Ti2CSb (space group R-3m), (11-20) surface, 9.6 Å film by HSE06 hybrid DFT → work function 4.04 eV
ScRhCu2 (space group I4/mmm), (100) surface, 7.3 Å film by DFT-LDA → work function 3.63 eV